reduced-density amorphous InGaZnO4 (ρ = 5.53 g cm⁻³), Ga atom (bonded to 4 O; 3.97 Å from the defect) at an O vacancy holding one H (charge +1; as H on metal; the missing O was bonded to 3 In and 1 Ga; nearest metals Ga at 1.9 Å, In at 2.5 Å, In at 2.5 Å, In at 2.6 Å and Ga at 3.3 Å); DFT-r2SCAN (remark: such values missed their lab check; a learned potential made the glass); quadrupole coupling C_Q of ⁷¹Ga 23.7 MHz; field-gradient asymmetry η 0.89
a-InGaO (In:Ga = 1:1), Ga atom (bonded to 4 O; 3.10 Å from the defect) at an O vacancy holding one H (charge +1; as H on metal; the missing O was bonded to 2 In and 1 Ga; nearest metals Ga at 1.7 Å, In at 2.1 Å, In at 2.8 Å, Ga at 3.1 Å and Ga at 3.2 Å); LAK on r2SCAN geometries (remark: such values missed their lab check; a learned potential made the glass); quadrupole coupling C_Q of ⁷¹Ga 16.2 MHz
a-GaZnO (Ga:Zn = 5:1), Ga atom (bonded to 4 O; to 5 O without the defect; 3.82 Å from the defect) at interstitial H (charge -1; as H on metal; nearest metals Ga at 1.5 Å, Ga at 1.8 Å, Ga at 3.0 Å, Ga at 3.1 Å and Ga at 3.2 Å); HSE06 on r2SCAN geometries (remark: such values missed their lab check; a learned potential made the glass; usually not the lowest form at this charge); quadrupole coupling C_Q of ⁷¹Ga 15.4 MHz
In-Ga-Zn oxide (amorphous, 1:2:1 metal atomic ratio), Ga atom (bonded to 4 O; 3.91 Å from the defect) at an O vacancy (charge +2; the missing O was bonded to 1 In, 1 Ga and 1 Zn; nearest metals Zn at 2.1 Å, Ga at 2.7 Å, In at 2.9 Å, Zn at 3.4 Å and Ga at 3.5 Å); LAK on r2SCAN geometries (remark: such values missed their lab check; a learned potential made the glass; includes a lasting rearrangement of the glass); quadrupole coupling C_Q of ⁷¹Ga -17.1 MHz
Ga2O3 in the amorphous phase, Ga atom (bonded to 4 O and 1 H; to 4 O without the defect; 1.86 Å from the defect) at interstitial H (charge -1; as H on metal; nearest metals Ga at 1.5 Å, Ga at 1.9 Å, Ga at 2.9 Å, Ga at 3.2 Å and Ga at 3.3 Å); LAK on r2SCAN geometries (remark: such values missed their lab check; a learned potential made the glass; usually not the lowest form at this charge); quadrupole coupling C_Q of ⁷¹Ga -30.7 MHz
amorphous In-Ga-Zn oxide (In:Ga:Zn = 1:4:1), Ga atom (bonded to 5 O; 3.47 Å from the defect) at an O vacancy (charge 0; the missing O was bonded to 1 In and 2 Ga; nearest metals Ga at 1.6 Å, Ga at 1.7 Å, In at 2.0 Å, Ga at 3.0 Å and Ga at 3.3 Å); HSE06 on r2SCAN geometries (remark: such values missed their lab check; a learned potential made the glass); quadrupole coupling C_Q of ⁷¹Ga -9.2 MHz
In-Ga-Zn oxide (amorphous, 1:3:2 metal atomic ratio), Ga atom (with a share of the trapped electrons; neighbours O at 1.89, 1.92 and 1.94 Å; nearest metal Zn at 2.38 Å; 3.25 Å from the defect) at interstitial H (charge -1; as a hydroxyl; nearest metals Zn at 2.4 Å, Zn at 2.5 Å, Ga at 2.5 Å, Zn at 2.8 Å and In at 3.1 Å); HSE06 on r2SCAN geometries (remark: such values missed their lab check; a learned potential made the glass; metals trap two of the electrons, and in HSE06 such forms are almost never as stable as charge +1; includes a lasting rearrangement of the glass); quadrupole coupling C_Q of ⁷¹Ga -32.4 MHz; field-gradient asymmetry η 0.15
amorphous In-Ga-Zn oxide (In:Ga:Zn = 2:2:1), Ga atom (bonded to 6 O; 3.76 Å from the defect) at interstitial H (charge -1; as H on metal; nearest metals Zn at 1.9 Å, In at 1.9 Å, In at 2.1 Å, In at 3.2 Å and In at 3.3 Å); HSE06 on r2SCAN geometries (remark: such values missed their lab check; a learned potential made the glass; usually not the lowest form at this charge); quadrupole coupling C_Q of ⁷¹Ga 9.3 MHz
In-Ga-Zn oxide (amorphous, 3:2:1 metal atomic ratio), Ga atom (bonded to 5 O at 1.84 to 2.11 Å), defect-free, quenched sample 1; LAK on r2SCAN geometries (remark: such values missed their lab check; a learned potential made the glass); quadrupole coupling C_Q of ⁷¹Ga 20.6 MHz
In-Ga-Zn oxide (amorphous, 5:1:6 metal atomic ratio), Ga atom (neighbours O at 1.84, 1.85 and 1.87 Å; H at 1.64 Å; nearest metal Zn at 3.01 Å; 1.64 Å from the defect) at an O vacancy holding two H (charge +2; as one H on metal and a hydroxyl; the missing O was bonded to 1 In, 1 Ga and 1 Zn; nearest metals Zn at 1.7 Å, Ga at 2.0 Å, In at 2.8 Å, Zn at 3.3 Å and Zn at 3.3 Å); DFT-r2SCAN (remark: such values missed their lab check; a learned potential made the glass); quadrupole coupling C_Q of ⁷¹Ga -15.3 MHz; field-gradient asymmetry η 0.32
a-GaZnO (Ga:Zn = 2:1), Ga atom (bonded to 5 O; 2.37 Å from the defect) at interstitial H (charge -1; as a hydroxyl; nearest metals Ga at 2.4 Å, Ga at 2.4 Å, Ga at 2.5 Å, Ga at 2.5 Å and Ga at 2.6 Å); LAK on r2SCAN geometries (remark: such values missed their lab check; a learned potential made the glass; metals trap two of the electrons, and in HSE06 such forms are almost never as stable as charge +1); quadrupole coupling C_Q of ⁷¹Ga -11.0 MHz
a-InGaO (In:Ga = 1:2), Ga atom (bonded to 5 O; 3.75 Å from the defect) at an O vacancy (charge +2; the missing O was bonded to 2 In and 1 Ga; nearest metals Ga at 2.1 Å, In at 2.4 Å, In at 2.7 Å, Ga at 3.0 Å and Ga at 3.4 Å); DFT-r2SCAN (remark: such values missed their lab check; a learned potential made the glass); quadrupole coupling C_Q of ⁷¹Ga 23.1 MHz; field-gradient asymmetry η 0.36